DFT results

Task: estimate the r2SCAN result for a (012)-oriented KBe5Al4B11O28 surface in P2.
Answer: surface energy 1.45 J m-2

Task: estimate the r2SCAN result for MgCoC in P3m1.
Answer: formation energy 0.06 eV per atom

Task: estimate the r2SCAN result for Ba2Al2Te5 in Pc.
Answer: total magnetic moment per atom 0.00 Bohr magnetons per atom

Q: What does r2SCAN give for a (10-3)-oriented Co4Ni surface in P2_1/m?
A: The surface energy is 2.41 J m-2.

Q: What does r²SCAN+U give for Li3Mn2(CO3)3F in Cc?
A: The ρ_calc is 3.04 g cm⁻³ and the formation energy ΔE_cp relative to the most competing phases is 51 meV atom⁻¹.

Q: What does GW (G₀W₀@r²SCAN) give for AgPt2S3 in C2/m?
A: The calculated band gap is 0.50 eV.

Task: estimate the BEEF-vdW result for PdB3 in P-1 (compare: mixture).
Answer: DFT formation energy E_form (BEEF-vdW) -0.037 eV per atom, BEEF-vdW ensemble spread in E_form 0.027 eV per atom, ensemble spread of the energy of decomposition into competing phases 9 meV atom⁻¹ and ensemble probability of stability against decomposition into its competing phases 0.00 %

Task: estimate the HSE06 result for rhenium mononitride in P-3m1.
Answer: calculated band gap 0.00 eV

Task: estimate the r2SCAN result for MgGa2GeO6 in R3.
Answer: volume per atom 9.6 Å3/atom

Q: What does r2SCAN give for Zn3MoO6 in P3?
A: The calculated band gap is 1.62 eV.

Task: estimate the r²SCAN+U result for MnFe3In3GaO12 in Cmcm.
Answer: calculated band gap 1.53 eV

Q: What does r²SCAN+D4 give for a (310)-oriented La4SbO4I surface in C2/m?
A: The surface energy is 0.73 J m-2.